Crystal  Symmetry  System  Functional  Remark  Result
HfZrO₄  Pc  point defect F_{O}, polar orthorhombic phase, Hf and Zr in alternate (001) planes, charge -1, on the O site with 2 Zr at 2.03 to 2.16 Å and 1 Hf at 2.13 Å, atom: Zr with 6 O at 2.09 to 2.51 Å and 1 F at 2.21 Å, 2.2 Å from the defect  PBEsol ΔSCF on r²SCAN geometries  such values missed their lab check, which had only other elements  change in zirconium 3d binding energy from its perfect-crystal value -1.45 eV
interface model of orthorhombic Hf₀.₅Zr₀.₅O₂(100) on a-SiO₂  -  Zr atom (bonded to 6 O at 2.01 to 2.53 Å; 2.0 Å from the defect's centre; 3.7 Å into the orthorhombic Hf0.5Zr0.5O2 from the interface) at an O vacancy (charge 0; 3.0 Å into the orthorhombic Hf0.5Zr0.5O2 from the interface) in a stack  HSE06 ΔSCF  atoms' shifts narrowly missed their lab check; one small model of the interface; the alloy is an ordered stand-in  defect-induced shift in the Zr 3d binding energy of the same atom -1.35 eV
monoclinic ZrO2  P21/c  interstitial H, charge -1, atom: Zr with 1 H at 2.00 Å and 7 O at 2.07 to 2.36 Å, 2.0 Å from the defect  PBEsol ΔSCF on r²SCAN geometries  such values missed their lab check, which had only other elements  change in zirconium 3d binding energy from its perfect-crystal value -0.51 eV
amorphous ZrO2 on amorphous Al2O3  -  Zr atom (bonded to 7 O at 2.02 to 2.28 Å; 3.0 Å from the defect's centre; 3.2 Å into the amorphous ZrO2 from the interface) at an O vacancy (charge +2; 1.7 Å into the amorphous ZrO2 from the interface) in a stack  PBEsol ΔSCF on HSE06 geometries  atoms' shifts narrowly missed their lab check; one small model of the interface; includes a wider rearrangement of the stack  defect-induced shift in the Zr 3d binding energy of the same atom 0.34 eV; Zr 3d binding-energy shift excluding final-state screening, vs. the same atom with no defect 0.37 eV; screening part of the defect-induced Zr 3d core-level shift (same atom, with vs. without the defect) -0.03 eV